Calculated properties

Compound & System & Method & Remark & ε(+1/0) − E$_{VBM}$, GaN [eV] \\
\hline
oxygen-vacancy–hydrogen complex near the interface of Al$_2$O$_3$-capped GaN(0001) & interface 1 between GaN (Ga face, (0001)) and amorphous Al$_2$O$_3$, 1.1 Å into the Al$_2$O$_3$ & TASK & one site in one model; one charge is only metastable; includes a wider rearrangement of the stack; the same calculation in HSE06 missed its lab check & 3.34 \\